First-principles data

We ran HSE06 ΔSCF on r²SCAN+rVV10 geometries on an F atom (bonded to 3 Zn of the surface) of reacted HF (split into F (on Zn) and H (on O)) on fluorinated w-ZnO(101̄0), 11.9 F nm⁻² (at a coverage of 0.75/nm²) (remark: not checked against measurements; the surface is metastable, as it has a lower form; other products may be lower) and found that its F 1s binding energy minus that of F bonded to H in gaseous HF is -2.76 eV.

When the band of the Hf-O stretch of OH bonded to two Hf (one mode per cell) at the reacting site after the step O-H* + MoO2Cl2 → O-MoO2Cl* + HCl on a-HfO₂ with 6.7 surface OH sites per nm² (computational cell 1.2 nm² in area) is calculated with PBEsol (remark: such values missed their lab check in r2SCAN+rVV10; one small patch, and a learned potential made the glass; the product may have lower forms; less sure, as it couples to atoms that were held), the vibrational frequency in the harmonic approximation is 519 1/cm.

We ran RPBE//r²SCAN+rVV10 on the reaction BCl3(g) → BCl2* + Cl* (dissociative adsorption) at two top atoms that face each other across a trough (bare Si and bare Si) on otherwise H-covered Si(110) (1.25 nm² cell) (remark: not checked against measurements) and found that its ΔE_rxn from the separated reactants to the product is -1.43 eV.

We ran rev-vdW-DF2 on subsurface interstitial F under the Si-terminated C49-TiSi2(021) surface (axes a < c < b, the most weakly bound atom of an adsorbed layer of 9.8 F atoms/nm² (8 per cell), with the others left on the surface, most stable site up to 2.37 Å deep) (remark: this method missed its lab check on pure metals; the real surface would probably be partly covered by its own adatoms; a host atom moved far off its site; metastable, as a structure with a displaced host atom lies lower) and found that its ΔE relative to on-surface F is 3.25 eV.

We ran r2SCAN on the bound vacancy–argon pair in iridium (Fm3̄m, #225) (Ar at a site neighboring 12 Ir) (remark: not checked against measurements; the small cell strains the interstitial, raising its energy) and found that its ZPE-uncorrected E_bind(Ar_i–vacancy) with attraction taken as positive is 8.81 eV and its ZPE-corrected binding energy of interstitial argon to the vacancy (positive for attraction) is 8.86 eV.

When HF₂⁻ attack on a VO(OH)₂-OVO(OH)₂ cluster representing V₂O₅ with V–O bond rupture in aqueous medium (3 additional explicit water molecules, 1 M etchant, pathway in which the metal first binds the incoming group) is calculated with ωB97M-V/SMD//B3LYP-D4 (remark: this method missed its lab check; the change with temperature is unreliable; the metal has fewer neighbors than in many solids, so may react far more easily than its film; the metal may hold too few waters; ωB97M-V's barriers on metals are below measured ones; forms with a further bridge, which can be much lower, were left out), the largest free energy barrier at 80 °C measured from the reactants or any preceding minimum is 40.9 kJ/mol and the log10 of the Eyring rate constant per bond (s⁻¹) at 80 °C and 1 M etchant is 6.8.

When the point defect Ruᵢ in ordered AlSb₀.₇₅As₀.₂₅ (P4̄3m, #215) (atomically ordered alloy) is calculated with r²SCAN+rVV10 with HSE06 band edges (remark: a lower state may be missing), the most positive thermodynamically stable charge state is 2 e.

When Zn_6/β-Si₃N₄(101̄0) with surface NH₂ and NH densities of 4.5 and 4.5 nm⁻², respectively (lowest-energy structure lying parallel to the surface) is calculated with r²SCAN+rVV10 (remark: a lower structure may have been missed; the flat form may be barely stable, or a saddle), the closest Zn···Zn contact within the cluster is 2.53 Å, the shortest distance to a surface N atom is 2.23 Å, the total Bader charge of the cluster is 0.08 e, the net spin magnetisation of the cluster by Hirshfeld partitioning is 0.1 μB and the adhesion energy relative to the free cluster frozen in its supported geometry (positive = bound) is 1.77 eV.

When diffusion of interstitial Zr in β-silicon carbide (path: the lowest for long-range travel, charge +2) is calculated with PBEsol (remark: a change of spin could lower the barrier; not checked against measurements), the activation barrier for hopping is 1.71 eV.

We ran LAK with a full core hole on r²SCAN geometries on an O atom (neighbours Ga at 1.81 Å (which has 4 O), Ga at 1.85 Å (4 O), Zn at 2.00 Å (4 O)) in amorphous ternary oxide containing gallium and zinc in a mole ratio of 2 to 1 (defect-free, melt-quenched sample 7, broadened by 1 eV, energy scale aligned to the experimental peak of ZnO) (remark: not checked against measurements; a learned potential made the glass) and found that its maximum cross-section σ_max of the 1st of 3 O K-edge absorption peaks is 1.10 Mb, its absolute height of the 2nd of 3 peaks in the oxygen K-edge absorption spectrum is 0.66 Mb and its photoabsorption cross-section σ at the 3rd of 3 O K-edge peaks is 0.36 Mb.

We ran r²SCAN on HSE06 geometries on Zr on Y's site next to interstitial O in cubic Y2O3 (Ia-3) (charge 0, spin 1/2, on the Y site with 6 O at a mean 2.28 Å, about C1 symmetry, nucleus: O with 4 Y at 2.23 to 2.32 Å, 2.82 Å from the atom with the most spin) (remark: this charge is never the stable one; in a test radical the isotropic part was over 25% off the all-electron value) and found that its ¹⁷O isotropic hyperfine coupling constant is -7.25 MHz and its anisotropic part b of the ¹⁷O hyperfine interaction (A∥ = a_iso + 2b) is -5.68 MHz.

We ran r2SCAN on a Ga atom (bonded to 4 O; 2.68 Å from the defect) at interstitial H (charge +1; as a hydroxyl; nearest metals Zn at 2.5 Å, In at 2.5 Å, Ga at 2.7 Å, In at 2.7 Å and In at 2.9 Å) in amorphous In-Ga-Zn-O (In:Ga:Zn = 2:1:1) (remark: such values missed their lab check; a learned potential made the glass; includes a lasting rearrangement of the glass) and found that its C_Q(⁷¹Ga) is 16.6 MHz and its asymmetry parameter η of the electric field gradient tensor is 0.08.

When the gas-phase protolysis WO2(CH3O)Cl + CH3OH → WO2(CH3O)2 + HCl is calculated with ωB97X-D3(BJ), the internuclear separation of the reacting W–Cl bond in the first reactant is 2.27 Å, the MBO of the reacting W–Cl bond in reactant 1 is 1.05, the first reactant's Hirshfeld charge on tungsten is 0.84 e, the H–O interatomic distance for the bond undergoing reaction in the second reactant is 0.96 Å and the Mayer bond order of the reacting H-O bond in the second reactant is 0.98.

When the reaction MoCl₄* + Al* → MoCl₃* + AlCl* on Mo(110) precovered with 14.3 Al per nm² (slab area 1.12 × 10⁻¹⁴ cm² per cell) is calculated with optB88-vdW//rev-vdW-DF2 (remark: the same calculation in rev-vdW-DF2 missed its lab check on clean surfaces' barriers; it may split as it lands; the barrier may be too low, as DFT didn't follow the whole path), the barrier height from the separately adsorbed reactants is 0.62 eV.

We ran r2SCAN on a Ga atom (bonded to 4 O; 2.84 Å from the defect) at an O vacancy holding one H (charge +1; as H on metal; the missing O was bonded to 1 Ga and 2 Zn; nearest metals Zn at 1.6 Å, Zn at 1.9 Å, Ga at 2.8 Å, Ga at 3.2 Å and Ga at 3.4 Å) in amorphous ternary oxide containing gallium and zinc in a mole ratio of 1 to 1 (remark: such values missed their lab check; a learned potential made the glass; includes a lasting rearrangement of the glass) and found that its C_Q(⁷¹Ga) is -18.4 MHz and its asymmetry parameter η of the electric field gradient tensor is 0.43.

We ran PBEsol on the band of the O-H stretch of hydrogen-bonded OH bonded to Si (one mode per cell) at the reacting site before the step O-Hf(OMe)3* + H2S → O-Hf(OMe)2(SH)* + MeOH (earlier: Hf(OMe)4 monomer binds at O-H and loses OMe as MeOH) on α-cristobalite SiO2(101) with 4.9 single silanols per nm² (1.6 nm² cell) (remark: not checked against measurements) and found that its out-of-plane IR intensity per cell is 270 km/mol.

We ran r²SCAN ΔSCF on r²SCAN+rVV10 geometries on a surface Zr atom (bonded to 5 O, and to F of the adsorbate; 1.0 Å below the adsorbate-free surface's top heavy atom) beside the adsorbed product of the step WF5* → WF4* + F* (earlier: WF6 dissociates at its bond to F) on clean (1̄11)-oriented monoclinic ZrO₂ surface (at a coverage of 0.75/nm²) (remark: its lab check passed, but had no case like this; its calibration, in a metal, may not carry over; the product may have lower forms; less sure for a transition metal in a compound) and found that its Zr 3d5/2 BE (vs. E_vac of the adsorbate-free surface, one-point calibration to experiment) is 187.19 eV.

We ran HSE06 ΔSCF on r²SCAN geometries on a nearest-neighbor Al_La–Va_O pair in hexagonal lanthanum(III) oxide (P3̄m1, #164) (charge +2, on the O site with 6 La at 2.73 Å and the O site with 4 La at 2.37 to 2.45 Å, atom: O with 1 Al at 1.80 Å and 3 La at 2.45 to 3.00 Å, 1.8 Å from the defect) (remark: such values missed their lab check) and found that its oxygen 1s core-electron binding energy minus its value at the same site in the defect-free lattice is 0.53 eV and its O 1s XPS chemical shift vs. the mean of all oxygen sites in the defect-free crystal is 0.66 eV.

We ran HSE06 on the point defect Ga_P in indium(III) phosphide (lowest-energy configuration for each charge state) (remark: the same atoms are lower as another defect; the spin is unsure) and found that its principal value of the isotropic elastic dipole tensor, P, for q = +1 and E_F = E_VBM (positive = expansive) is 5.8 eV.

We ran PBE0-D3(BJ) on r²SCAN+rVV10 geometries on the reaction Si-H + CH3OH → Si-OCH3 + H2 of one molecule with one Si-H bond in hydrogenated amorphous Si network (H₁₂Si₁₀₈) in which 10% of the atoms are H (cleaving one typical 1.5 Å bond, attacked Si center with r_Si–H = 1.50 Å and r_Si–Si = 2.38/2.39/2.41 Å, leaving H coordinated by 1 Si) (remark: barely checked against measurements; a learned potential made the glass; some cells of the glass have a lower form; probably about 0.2 eV too low, to judge by coupled cluster on molecules) and found that its E_TS (vs. free gas + empty glass) is 2.14 eV.

When the point defect Ag_Si in zinc-blende Si₀.₅Ge₀.₅ (F4̄3m, #216) (an ordered alloy, charge -2, spin 1/2, about C1 symmetry, nucleus: Ge with 3 Si at 2.37 to 2.39 Å and 1 Ag at 2.49 Å, with the most spin) is calculated with r²SCAN on HSE06 geometries (remark: the isotropic part lacks core polarization), the ⁷³Ge Fermi contact hyperfine interaction is -77.1 MHz and the anisotropic ⁷³Ge hyperfine coupling constant b (A∥ = a + 2b) is -13.0 MHz.

When Pt diffusion along the coincidence interface of Cu(111) with bcc Ta(110) (matched at 14:10 surface cells, rotated by 10.2°, Ta strained by 3.1% and -2.7%) is calculated with RPBE (remark: the same calculation in r2SCAN missed its lab check; an idealized interface; may depend on the cell's width), the diffusion activation energy along [1̄01], including any defect formation is 1.55 eV, the diffusion activation energy along [12̄1], including any defect formation is 1.55 eV, the minimum activation energy over directions, referenced to bulk diffusion is -0.50 eV and the ΔQ + E_seg for the direction of lowest activation energy, with ΔQ = Q_gb − Q_bulk is -1.16 eV.

We ran HSE06 on an O atom (bonded to 2 Al at 1.71 to 1.75 Å and 1 In at 2.16 Å; 2.9 Å from the defect's centre; 0.9 Å into the amorphous In3GaZn2O8 from the interface) at an O vacancy (charge +2; 1.2 Å into the amorphous Al2O3 from the interface) in a stack of amorphous Al₂O₃ film on amorphous In₃GaZn₂O₈ (remark: one small model of the interface; includes a wider rearrangement of the stack) and found that its q_IAO(O) in the ground state is -0.89 e.

When Cl at an interstitial site in amorphous In-Ga oxide (In:Ga = 2:1 at. ratio) (mean over sites, E_F = E_c, versus ½Cl₂) is calculated with r2SCAN (remark: a learned potential made the glass; not checked against measurements), the formation energy in charge state -1 is -0.39 eV.